First-principles data

According to PET-MAD-S 1.6 (machine-learned potential), wurtzite gallium antimonide (P6_3mc) (at p = 2 GPa) has a mean atomic volume of 27.9 Å3/atom.
At the DFT-PBE level, ordered Mg0.25Zn0.75O (P3m1) (-0.75% equibiaxial strain in (10-10)) shows an electron effective mass m* of 0.20 m₀.
According to DFT-PBEsol, SnC7 (P-43m) has a minimum optical phonon frequency ω_min at the Γ point (imaginary modes negative) of 303.8 1/cm.
At the DFT-PBEsol level, Sc2BiAlO6 (P-6m2) shows an electron effective mass m* of 0.68 m₀.
At the DFT-PBEsol level, AlSc4N5 (I4/m) (+0.75% uniaxial strain along [001]) shows a mean atomic volume of 10.7 Å3/atom.
According to GFN1-xTB (tight binding), Mo3NbS8 (Pmm2) (remark: doubtful: it relaxed to a cell whose proportions differ from the given one's by over 8%) has a mean atomic volume of 17.3 Å3/atom.
According to DFT (r2SCAN), ordered InSb0.5As0.5 (R3m) has a mean atomic volume of 31.8 Å3/atom.
At the LDA+U level, Ba2FeNbO6 (P4/mmm) (P4/mmm order with 33% unlike pairs) (remark: not the ground state) shows a net spin moment of 0.49 μB per atom.
In the lab, Mg0.4Zn0.6O (alloy, wurtzite, P63mc) shows an optical gap of 4.35 eV (film, 298 K, approximate, excitonic absorption edge, barrier layers, optical transmittance). At the HSE06@PBE level, ordered Mg0.4Zn0.6O (Imm2) (-1% equibiaxial strain in (001)) shows a calculated smallest direct gap of 3.220 eV.
According to DFT-PBE, a 2D form of B2PN (-1.6% uniaxial strain along the shortest lattice vector) has an a-axis length of 2.788 Å, a lattice parameter b of 5.074 Å, a mean NN distance of 1.557 Å, a thickness excluding van der Waals radii of 0.000 Å, a shortest N nearest-neighbour distance of 1.458 Å and a largest N–ligand distance in the first coordination shell of 1.537 Å.
According to DFT-PBE, RuVO4 (Cmmm) (+2% equibiaxial strain in (001)) has a mean atomic volume of 10.5 Å3/atom.
At the DFT (LDA) level, Sn2Cu3Pd3 (Pmm2) (remark: doubtful: it includes the strain energy of another functional's geometry) shows a ΔHf of -0.28 eV per atom.
At the DFT (r2SCAN) level, MnCr5O12 (C2) shows a largest atomic spin magnetic moment of 3.950 μB.
According to MACE-MPA-0 (machine-learned potential), SnGe2SiO8 (P3) has a ΔHf of -1.98 eV per atom.
At the PET-OMat-S (machine-learned potential) level, Al3Ta2 (P4/m) (constrained to the Ta2Ga3 lattice) shows a Hill shear modulus of 76.64 GPa, a VRH-averaged elastic modulus E of 194.6 GPa, an elastic stiffness c11 of 238.0 GPa, an elastic stiffness c12 of 88.94 GPa, an elastic stiffness c13 of 102.6 GPa and an elastic stiffness c33 of 203.1 GPa.
According to PET-OMat-S (machine-learned potential), Cr2WN3 (P-6m2) has a mean atomic volume of 9.0 Å3/atom.
At the DFT-PBEsol level, Ga4MgCdO8 (F-43m) (-2% equibiaxial strain in (001)) shows an electron effective mass m* of 0.24 m₀.
According to DFT-PBEsol, ordered Cd0.5Zn0.5S (P3m1) has a mean atomic volume of 21.8 Å3/atom.
According to DFT-PBE, a 2D form of HfSSe (biaxially strained in plane by +1.6%) has a calculated VBM–CBM gap of 1.09 eV.
According to vdW-DF-cx, ZrRuSr2O6 (P4/mmm) (at p = 8 GPa) (remark: doubtful) has a spin polarisation near the Fermi level of 3.27 % and a largest atomic spin magnetic moment of 0.162 μB.
At the PBE+D3(BJ) level, CdCaBr4 (P2/m) (+1.5% [001] uniaxial strain) shows a static dielectric constant κ of 7.1.
According to DFT-PBEsol, ordered SnS0.5Se1.5 (C2) has a calculated smallest direct gap of 1.148 eV.
At the DFT (r2SCAN) level, indium(I) bromide (Cmcm) shows a bulk elastic modulus of 16 GPa.
At the DFT (r2SCAN) level, Ni2PtPdSi4 (Pm) shows an a-axis length of 5.375 Å, a lattice parameter b of 3.442 Å, a cell length c of 5.845 Å, a crystal density of 8.158 g/cm³, a mean NN distance of 2.343 Å and a conventional unit cell angle β of 90.05 deg.